[LDA] Cd2 Hg3 Te6 Zn1(010) slab (Cm), film thickness 20.2 Å: average nearest-neighbor distance ⟨dNN⟩ = 2.698 angstrom, film thickness t from the outermost nuclear positions = 18.55 angstrom, minimum nearest-neighbour distance = 2.582 angstrom